Y6GaS4 (space group Cmcm, No. 63) | r2SCAN | real part of the dielectric function at 633 nm: -5.3 | imaginary permittivity ε″ at 633 nm: 12
LiBaInSb2 (space group I-4m2, No. 119), 121Sb Mössbauer spectrum | r2SCAN+rVV10 | Sb Mössbauer isomer shift with respect to InSb: 0.20 mm/s | eQV_zz(Sb): 10.86 mm/s | principal EFG component V_zz at the Sb site: -24.8 ×10²¹ V/m² | asymmetry parameter of the electric field gradient at Sb: 0.20
C21H25NO6 (space group P1, No. 1) | r2SCAN+rVV10 | rate of change of the band gap with pressure: -133 meV/GPa | computed change in band gap per unit volumetric strain: 1.16 eV | computed rate of change of the minimum vertical gap with the natural logarithm of volume: 1.16 eV | bulk modulus: 8.7 GPa
TbCoGe (space group Pnma, No. 62) | r2SCAN | elastic stiffness constant C44: 74.9 GPa | elastic stiffness constant C55: 58.5 GPa | elastic stiffness constant C66: 70.1 GPa